Simulation summary

According to ωB97M-V/SMD//B3LYP-D4, the second transition state in the aqueous cleavage of the In-O bond of In(OH)₂(H₂O)-OSi(OH)₃ (a cluster model of In silicate) by H₃PO₄ (3 further explicit waters, etchant at 1 mol/L, a path on which the metal first binds the new group; at this point: 2 H transfers) has a Wiberg index of the scissile In–O bond to the leaving group of 0.33, a partial charge on the central In from IAO population analysis of 1.59 e and an IAO partial charge of the leaving oxygen atom of -0.98 e.